(101) surface of α-cristobalite SiO2 with 4.9 Q³ silanols/nm², band of the O-H stretch of hydrogen-bonded OH bonded to Hf and Si (one mode per cell) at the reacting site before the step O-HfCl3* + H2O → O-HfCl2(OH)* + HCl (earlier: HfCl4 binds at O-H and loses Cl as HCl), lateral cell size 1.6 nm²; r2SCAN+rVV10; mean length of the stretching bonds 0.978 Å; Cartesian force constant between the bond's two atoms (along the bond) 42.9 eV/Å²; hydrogen-bond length from H to O 2.15 Å
Ge(100)-(2×1), with one OH and one H on each dimer, and every OH on the same side of the row, band of the Ge-O stretch of OH bonded to Ge (2 modes per cell) at the reacting site before the step O-H* + HfCl4 → O-HfCl3* + HCl, 1.3 nm² cell; PBEsol; mean length of the stretching bonds 1.807 Å